H/Si(100)-(2×1) (1 ML, one H per dimer atom), surface Si atom (bonded to 4 Si, and to Cu of the adsorbate; 1.2 Å below the adsorbate-free surface's top heavy atom) beside the adsorbed product of the step Si-H* + Cu(hfac)2 → Si-Cu(hfac)* + Hhfac, coverage 0.85 per nm²; HSE06 ΔSCF on r2SCAN+rVV10 geometries (remark: its lab check passed, but had no case like this; the product may have lower forms); Si 2p3/2 core ionization energy (relative to the vacuum level of the surface with no adsorbate, calibrated using one experimental peak): 104.22 eV; Si 2p3/2 binding energy shift relative to the substrate peak: 0.31 eV
clean β-Si3N4(0001) surface, surface Si atom (bonded to 3 N, and to O of the adsorbate; 0.2 Å below the adsorbate-free surface's top heavy atom) beside reacted AlMe2(OiPr) (split into Al (on N), 2 × CH3 (on Si) and C3H7O (on Si)), coverage 0.67 per nm²; r2SCAN ΔSCF on r2SCAN+rVV10 geometries (remark: its lab check passed, but had no case like this; the surface is metastable, as it has a lower form; other products may be lower); Si 2p3/2 core ionization energy (relative to the vacuum level of the surface with no adsorbate, calibrated using one experimental peak): 107.55 eV; Si 2p3/2 binding energy shift relative to the substrate peak: 0.74 eV; Si 2p3/2 initial-state shift vs. the substrate line: 0.61 eV; Si 2p3/2 core-level shift from the substrate line (final-state part only): 0.13 eV